DFT results

We ran r²SCAN+rVV10 on Au2SbSe3 [P-3m1, No. 164] and found that its net magnetic moment μ is 0.00 μ_B/atom.

When MnGeS3 [P-1, No. 2] is calculated with r²SCAN+rVV10, the net magnetic moment μ is 0.00 μ_B/atom.

When SnGe7P16 [P2/m, No. 10] is calculated with r²SCAN, the net magnetic moment μ is 0.00 μ_B/atom.

When the cadmium thallium arsenide CdTlAs [Pnma, No. 62] is calculated with r²SCAN, the net magnetic moment μ is 0.00 μ_B/atom.

When the Ti-Ni compound TiNi3 [R-3m, No. 166] is calculated with r²SCAN, the net magnetic moment μ is 0.00 μ_B/atom.

We ran r²SCAN on the yttrium cobalt titanium nitride Y2CoTi2N5 [C2/m, No. 12] and found that its net magnetic moment μ is 0.20 μ_B/atom.

We ran r²SCAN on Ga8BiAs6N [F-43m, No. 216] and found that its net magnetic moment μ is 0.00 μ_B/atom.

We ran r²SCAN on the Tm-Fe-Pd compound TmFePd6 [P4/mmm, No. 123] (remark: 4f moments left out) and found that its net magnetic moment μ is 0.55 μ_B/atom.

When ZnAl2Se4 (zinc aluminum selenide) [Cmcm, No. 63] is calculated with r²SCAN, the net magnetic moment μ is 0.00 μ_B/atom.

We ran r²SCAN on the strontium lanthanum gallium sulfide Sr2LaGaS5 [Pna21, No. 33] and found that its net magnetic moment μ is 0.00 μ_B/atom.

We ran r²SCAN on the europium hafnium antimonide Eu3Hf3Sb4 [Pmma, No. 51] (remark: the magnetic order is undecided) and found that its net magnetic moment μ is 0.00 μ_B/atom.

When the yttrium rhodium antimonide Y3Rh2Sb3 [P21/m, No. 11] is calculated with r²SCAN, the net magnetic moment μ is 0.00 μ_B/atom.

We ran r²SCAN+rVV10 on HBO2 (metaboric acid) [Pna21, No. 33] and found that its net magnetic moment μ is 0.00 μ_B/atom.

We ran r²SCAN+rVV10 on SrAlO(AsO4) [C2/c, No. 15] and found that its net magnetic moment μ is 0.00 μ_B/atom.

We ran rev-vdW-DF2 on Zr2NI2 [P-3m1, No. 164] and found that its net magnetic moment μ is 0.00 μ_B/atom.

When Sr2Y2CP2 [Cc] is calculated with r²SCAN, the net magnetic moment μ is 0.00 μ_B/atom.

We ran r²SCAN on the strontium chromium ruthenium oxide Sr2CrRuO6 [P63mc, No. 186] and found that its net magnetic moment μ is 0.00 μ_B/atom.

We ran r²SCAN on Ru3Pd [P-6m2] and found that its net magnetic moment μ is 0.00 μ_B/atom.

We ran HSE on Cs4NaPbNS3 [P1, No. 1] and found that its net magnetic moment μ is 0.00 μ_B/atom.

When the hafnium tin oxide HfSn2O4 [P42/mbc, No. 135] is calculated with r²SCAN+rVV10, the net magnetic moment μ is 0.00 μ_B/atom.

When the calcium lanthanum gallium antimonide Ca3LaGaSb4 [P21/c, No. 14] is calculated with r²SCAN, the net magnetic moment μ is 0.00 μ_B/atom.

We ran r²SCAN+U on the hafnium titanium oxide HfTi2O5 [P21/c, No. 14] and found that its net magnetic moment μ is 0.00 μ_B/atom.

When the rhodium zinc arsenide RhZn3As3 [C2/m, No. 12] is calculated with r²SCAN+rVV10, the net magnetic moment μ is 0.00 μ_B/atom.

When CoNi8Si2 [Immm] is calculated with r²SCAN (remark: the magnetic order is undecided), the net magnetic moment μ is 0.00 μ_B/atom.